Simulation summary

W3MoSe6Te2 (#25), [001] axis strained uniaxially by +2%
functional: PET-OMat-S+D3(BJ) (machine-learned potential)
energy relative to the unstrained cell: 3.890 meV/atom
uniaxial stress, positive in tension: 2.896 GPa

Rb4ZrSe4 (#215), (110) biaxial strain, ε = -1%
functional: PBEsol
energy relative to the unstrained cell: 0.673 meV/atom
mean in-plane stress, positive in tension: -0.276 GPa

wurtzite CuCl (#186), under uniaxial strain of +2% in the [1-100] direction, other dimensions fixed
functional: PW91
energy relative to the unstrained cell: 1.168 meV/atom
uniaxial stress, positive in tension: 1.219 GPa

ordered InP0.6As0.4 (#8), [001] axis strained uniaxially by -1%
functional: r²SCAN
energy relative to the unstrained cell: 0.882 meV/atom
uniaxial stress, positive in tension: -1.050 GPa

rutile WO2 (P42/mnm), +2.4% biaxial strain in the (001) plane
functional: PET-OMAD-S (machine-learned potential)
energy relative to the unstrained cell: 23.68 meV/atom
mean in-plane stress, positive in tension: 14.32 GPa

PdSbI (Pca21), -4.5% biaxial strain in the (001) plane
functional: PBE+D3(BJ)
remark: doubtful
energy relative to the unstrained cell: 27.10 meV/atom

Co3Pd (R-3m), -1% biaxial strain in the (0001) plane
functional: PET-OMat-S (machine-learned potential)
energy relative to the unstrained cell: 3.263 meV/atom
mean in-plane stress, positive in tension: -4.394 GPa

MnBiS2Cl (#12), (001) biaxial strain, ε = +3%
functional: SevenNet-0 (machine-learned potential)
energy relative to the unstrained cell: 8.328 meV/atom
mean in-plane stress, positive in tension: 1.811 GPa

Zn5S4Se (I-4m2), -2.4% biaxial strain in the (001) plane
functional: PET-OMat-S (machine-learned potential)
energy relative to the unstrained cell: 6.795 meV/atom
mean in-plane stress, positive in tension: -2.212 GPa

ordered Ge0.9Si0.1 (#160), (0001) biaxial strain, ε = -1.5%
functional: PBEsol
energy relative to the unstrained cell: 5.913 meV/atom
mean in-plane stress, positive in tension: -2.752 GPa

L12 TiPt3 (#221), (001) biaxial strain, ε = -2.4%
functional: MACE-MPA-0 (machine-learned potential)
energy relative to the unstrained cell: 22.66 meV/atom
mean in-plane stress, positive in tension: -10.40 GPa

ilmenite-type MnSnO3, shear strain of +0.75% between the [11-20] and [0001] directions
functional: rigid-ion Morse (force field)
remark: not the ground state
energy relative to the unstrained cell: 0.110 meV/atom
shear stress: 0.385 GPa

In4Ga4SSe7 (#6), [010] axis strained uniaxially by -2.4%
functional: CHGNet 0.3.0+D3(BJ) (machine-learned potential)
energy relative to the unstrained cell: 1.171 meV/atom
uniaxial stress, positive in tension: -0.626 GPa

ilmenite LiNbO3, (10-10)-plane biaxial strain: +2.4%, cell clamped out of plane
functional: PET-OMAD-S (machine-learned potential)
energy relative to the unstrained cell: 6.836 meV/atom
mean in-plane stress, positive in tension: 3.885 GPa

MgCd3S2Se2 (#38), (010) biaxial strain, ε = +1.2%
functional: SevenNet-0 (machine-learned potential)
energy relative to the unstrained cell: 1.764 meV/atom
mean in-plane stress, positive in tension: 0.882 GPa

ordered W0.5Mo0.5Se2, 2D sheet, +2.4% in-plane uniaxial strain perpendicular to the shortest lattice vector
functional: PBEsol
energy relative to the unstrained cell: 5.983 meV/atom
uniaxial stress, positive in tension: 2.655 N/m

Hf3Nb2O10 (#139), (001) biaxial strain, ε = -1.2%
functional: PBEsol
energy relative to the unstrained cell: 6.469 meV/atom
mean in-plane stress, positive in tension: -7.794 GPa

ordered Si0.5Ge0.5 (#51), (010)-plane biaxial strain: -3%, cell clamped out of plane
functional: PBE
energy relative to the unstrained cell: 24.84 meV/atom
mean in-plane stress, positive in tension: -6.388 GPa

ordered MgS0.5Se0.5 (#123), under uniaxial strain of +1.5% in the [110] direction, other dimensions fixed
functional: MACE-MPA-0 (machine-learned potential)
energy relative to the unstrained cell: 1.578 meV/atom
uniaxial stress, positive in tension: 1.685 GPa

MnP-type FeAs, (010) biaxial strain, ε = -2.4%
functional: MACE-MPA-0 (machine-learned potential)
energy relative to the unstrained cell: 8.387 meV/atom
mean in-plane stress, positive in tension: -4.456 GPa

ScGaO3 (#155), (0001) biaxial strain, ε = -1.2%
functional: r²SCAN
energy relative to the unstrained cell: 3.963 meV/atom
mean in-plane stress, positive in tension: -5.013 GPa

TlScF4 (#123), [001] axis strained uniaxially by +2%
functional: PBEsol
energy relative to the unstrained cell: 1.284 meV/atom
uniaxial stress, positive in tension: 1.278 GPa

ordered FeS0.5Te0.5, 2D sheet, +4.8% in-plane uniaxial strain perpendicular to the shortest lattice vector
functional: PBEsol
remark: doubtful
energy relative to the unstrained cell: 5.600 meV/atom
uniaxial stress, positive in tension: 1.508 N/m

ordered CsCl0.5Br0.5 (#123), (001) biaxial strain, ε = +3.6%
functional: PBEsol
energy relative to the unstrained cell: 9.496 meV/atom
mean in-plane stress, positive in tension: 1.246 GPa